Calculated properties

optB88-vdW run on TiWGe in I4mm, No. 107 finished: calculated band gap = 0.0 eV
AM05 run on La3LuLi4O4 in I4mm, No. 107 finished: calculated band gap = 0.0 eV
MGGAC run on lithium aluminum oxide in I-42d, No. 122, at the lattice parameters of LiGaO2 finished: calculated band gap = 6.0 eV
B3PW91 run on LaLi2InO4 in P-3m1, No. 164 finished: calculated band gap = 3.4 eV